Calculated properties

compound & system & functional & remark & result \\
\hline
the gas-phase dissociative electron attachment e⁻ + CrO2H(OiPr) → CrO2(OiPr) + H⁻ & - & ωB97M-V//ωB97X-D3(BJ) & not checked against measurements; the double hybrid and the other functionals disagree & thermochemical threshold energy at 0 K 1.42 eV \\
a-InGaZnO4 at a low density of 5.53 g/cm³ & Zn atom (bonded to 5 O at 1.86 to 2.47 Å), no defects, quench #3 & HSE06 on r²SCAN geometries & such values missed their lab check; a learned potential made the glass & quadrupole coupling C_Q of ⁶⁷Zn -39.7 MHz \\